Calculated properties

According to r2SCAN with HSE06 band edges, Pt replacing Zn ($\mathrm{Pt_{Zn}}$) in zinc indium gallium oxide ZnInGaO$_4$ (R3m) has a zero phonon line (electron capture at charge +2) of 1.65 eV, a relaxation energy (electron capture at charge +2) of 1.00 eV, a mean phonon energy (electron capture at charge +2) of 52 meV, a classical barrier to nonradiative capture (electron capture at charge +2) of 0.11 eV and an emission width at 300 K (electron capture at charge +2) of 0.61 eV. According to HSE, the As-Pt pair ($\mathrm{As_{Si}}$–$\mathrm{Pt_{Si}}$) in Si-I (charge 0, spin 1/2, about Cs symmetry, nucleus: Si with 1 Pt at 2.33 Å and 3 Si at 2.33 to 2.40 Å, 2.33 Å from the atom with the most spin, mean of 2 alike) (remark: the isotropic part lacks core polarization) has a principal ²⁹Si hyperfine value (smallest in size) of -76.1 MHz, a principal ²⁹Si hyperfine value (middle in size) of -77.9 MHz and a principal ²⁹Si hyperfine value (largest in size) of -127 MHz. According to r2SCAN on HSE06 geometries, the C-C pair ($\mathrm{C_{N}}$–$\mathrm{C_{Si}}$) in beta-Si$_3$N$_4$ (charge 0, spin 1/2, on the N site with 3 Si at a mean 1.73 Å, about Cs symmetry, nucleus: N with 3 Si at 1.73 to 1.74 Å, 2.85 Å from the atom with the most spin, mean of 2 alike) has a quadrupole coupling eQVzz/h of ¹⁴N of -1.95 MHz and a net spin on the atom (in its Voronoi cell) of 0.055 electrons. At the PBE0-D3(BJ)//ωB97X-D3(BJ) level, the gas-phase EI fragmentation Ru(OAc)$_2$ + e⁻ → [OAc]⁺ (rearrangement ion) + Ru(OAc) + 2e⁻ (remark: not checked against measurements) shows a thermochemical threshold energy at 0 K of 12.30 eV.